Computed values

Crystal, Space group, System, Functional, Result
Al3AsSb2, I-4m2, "uniaxial [001] strain of +3%, laterally clamped", r2SCAN meta-GGA, average nearest-neighbor distance 2.610 Å; minimum first-shell distance around Sb 2.676 Å; longest Sb–X distance (X = first-shell neighbor) 2.676 Å
PtTe, R-3m, "(0001)-plane biaxial strain: +1.6%, cell clamped out of plane", r2SCAN+D3(BJ), average nearest-neighbor distance 2.615 Å; minimum first-shell distance around Pt 2.615 Å; longest Pt–X distance (X = first-shell neighbor) 2.744 Å
BaSrAuAs, F-43m, constrained to the BaSrAuSb lattice, r2SCAN meta-GGA, average nearest-neighbor distance 3.502 Å; average distance from the As site to its 8 nearest neighbors 3.502 Å
CaZr2SeO8, Cmmm, constrained to the CaZr2TeO8 lattice, HSE06 hybrid DFT, average nearest-neighbor distance 1.933 Å; average distance from the Se site to its 6 nearest neighbors 1.831 Å
CdZn4STe4, I-4, constrained to the MgZn4STe4 lattice, r2SCAN meta-GGA, average nearest-neighbor distance 2.522 Å; average distance from the Cd site to its 4 nearest neighbors 2.797 Å
Sr2GeSiN4, I-4, constrained to the Ca2GeSiN4 lattice, r2SCAN meta-GGA, average nearest-neighbor distance 1.924 Å; average distance from the Sr site to its 4 nearest neighbors 2.482 Å
AgAlS2, C2, constrained to the AuAlS2 lattice, DFT (PBEsol), average nearest-neighbor distance 2.303 Å; average distance from the Ag site to its 2 nearest neighbors 2.460 Å
KMg4As3, R-3m, on the lattice of KMg4Sb3, HSE06 hybrid DFT, average nearest-neighbor distance 2.823 Å; average distance from the As site to its first coordination shell 2.862 Å
SnGeS4, I-4, "(100)-plane biaxial strain: +4.5%, cell clamped out of plane", HSE06 hybrid DFT, average nearest-neighbor distance 2.264 Å; minimum first-shell distance around S 2.229 Å; longest S–X distance (X = first-shell neighbor) 2.432 Å
GaAl2P2As, P3m1, "(0001)-plane biaxial strain: +2.25%, cell clamped out of plane", r2SCAN meta-GGA, average nearest-neighbor distance 2.404 Å; minimum first-shell distance around As 2.457 Å; longest As–X distance (X = first-shell neighbor) 2.471 Å
alpha-quartz GeO2, -, "uniaxial [1-100] strain of +1.6%, laterally clamped", r2SCAN meta-GGA, average nearest-neighbor distance 1.743 Å; minimum first-shell distance around O 1.743 Å; longest O–X distance (X = first-shell neighbor) 1.749 Å
TiCrC2, R3m, constrained to the TiMoC2 lattice, r2SCAN meta-GGA, average nearest-neighbor distance 2.126 Å; average distance from the Cr site to its 6 nearest neighbors 2.122 Å
NiSnF6, R-3, "uniaxial [0001] strain of -3%, laterally clamped", HSE06 hybrid DFT, average nearest-neighbor distance 1.970 Å; minimum first-shell distance around Sn 1.966 Å; longest Sn–X distance (X = first-shell neighbor) 1.966 Å
K2HfH6, P-62m, "+1.5% biaxial strain in the (0001) plane, other dimensions held", r2SCAN meta-GGA, average nearest-neighbor distance 2.153 Å; minimum first-shell distance around K 2.690 Å; longest K–X distance (X = first-shell neighbor) 2.764 Å
CaPt2B2C, I4/mmm, on the lattice of SrPt2B2C, r2SCAN meta-GGA, average nearest-neighbor distance 1.955 Å; average distance from the Ca site to its 4 nearest neighbors 2.766 Å
Mg3Sn2Se5, R-3m, constrained to the Mg3Zn2Se5 lattice, r2SCAN meta-GGA, average nearest-neighbor distance 2.663 Å; average distance from the Sn site to its 6 nearest neighbors 2.841 Å
Hf3C2F, P-3m1, constrained to the Hf3C2N lattice, r2SCAN meta-GGA, average nearest-neighbor distance 2.227 Å; average distance from the F site to its 6 nearest neighbors 2.454 Å
KNa2BiBr6, R3, "(0001)-plane biaxial strain: +1.6%, cell clamped out of plane", HSE06 hybrid DFT, average nearest-neighbor distance 2.948 Å; minimum first-shell distance around Bi 2.847 Å; longest Bi–X distance (X = first-shell neighbor) 2.930 Å
Ba3GaO, Pm-3m, constrained to the Ca3GaO lattice, r2SCAN meta-GGA, average nearest-neighbor distance 2.585 Å; average distance from the Ba site to its 2 nearest neighbors 2.387 Å
SnVGe2, Pmc21, constrained to the SnSiGe2 lattice, DFT (PBEsol), average nearest-neighbor distance 2.602 Å; average distance from the V site to its 4 nearest neighbors 2.629 Å
Nb4AuZnC2, P-6m2, on the lattice of Nb4AuAlC2, r2SCAN meta-GGA, average nearest-neighbor distance 2.356 Å; average distance from the Zn site to its 12 nearest neighbors 3.008 Å
HfMoGe, Pnma, "(100)-plane biaxial strain: +4.5%, cell clamped out of plane", r2SCAN meta-GGA, average nearest-neighbor distance 2.704 Å; minimum first-shell distance around Mo 2.644 Å; longest Mo–X distance (X = first-shell neighbor) 2.824 Å
BaPdSiGe2, I4mm, "(100)-plane biaxial strain: +3%, cell clamped out of plane", r2SCAN meta-GGA, average nearest-neighbor distance 2.763 Å; minimum first-shell distance around Ge 2.570 Å; longest Ge–X distance (X = first-shell neighbor) 2.747 Å
ScZnRhO4, Imma, "+1.5% biaxial strain in the (100) plane, other dimensions held", r2SCAN meta-GGA, average nearest-neighbor distance 2.025 Å; minimum first-shell distance around Rh 2.084 Å; longest Rh–X distance (X = first-shell neighbor) 2.086 Å
Cu2CdSnSe4, I-42m, constrained to the Cu2ZnSnSe4 lattice, r2SCAN meta-GGA, average nearest-neighbor distance 2.419 Å; average distance from the Cd site to its 4 nearest neighbors 2.605 Å
KSeO2F, P21/m, "+1.6% uniaxial strain along [100], other dimensions held", HSE06 hybrid DFT, average nearest-neighbor distance 1.930 Å; minimum first-shell distance around Se 1.634 Å; longest Se–X distance (X = first-shell neighbor) 1.634 Å
Re3Si4, I4/mmm, constrained to the Mn3Si4 lattice, r2SCAN meta-GGA, average nearest-neighbor distance 2.387 Å; average distance from the Re site to its first coordination shell 2.543 Å
Zn2STe, R3m, "(10-10)-plane biaxial strain: +3%, cell clamped out of plane", r2SCAN meta-GGA, average nearest-neighbor distance 2.452 Å; minimum first-shell distance around Zn 2.372 Å; longest Zn–X distance (X = first-shell neighbor) 2.703 Å
PbMgZn2Se2Te2, Cm, constrained to the PbZn2CdSe2Te2 lattice, DFT (PBEsol), average nearest-neighbor distance 2.572 Å; average distance from the Mg site to its 3 nearest neighbors 2.628 Å
SrNi2B2N, I4/mmm, constrained to the SrRh2B2N lattice, r2SCAN meta-GGA, average nearest-neighbor distance 1.912 Å; average distance from the Ni site to its 4 nearest neighbors 2.217 Å
Mg3Pb4S7, R-3m, "uniaxial [0001] strain of +2.25%, laterally clamped", r2SCAN meta-GGA, average nearest-neighbor distance 2.831 Å; minimum first-shell distance around Mg 2.691 Å; longest Mg–X distance (X = first-shell neighbor) 2.728 Å
A15-type V3Ge, -, "uniaxial [110] strain of +2.4%, laterally clamped", r2SCAN meta-GGA, average nearest-neighbor distance 2.444 Å; minimum first-shell distance around Ge 2.660 Å; longest Ge–X distance (X = first-shell neighbor) 2.675 Å